First-principles data

- CsScTe2 (space group Ama2): hybrid DFT (HSE06) formation energy -1.3 eV/atom
- Ti4SeS3Te4 (space group Cm): rev-vdW-DF2 formation energy -1.1 eV/atom
- Ti2As (space group Pnma): DFT (PBEsol) formation energy -0.9 eV/atom
- MgTi2B6 (space group P6/mmm): RPA@r2SCAN formation energy -0.7 eV/atom